{"compound": "RhRb5SeO2", "space_group": "P4/mmm, No. 123", "system": "neutral selenium-site vacancy, 36-atom cell", "method": "DFT (r2SCAN)", "mean outward shift of the defect site's first shell of neighbours [Å]": 0.125, "largest shift of a host atom [Å]": 0.152}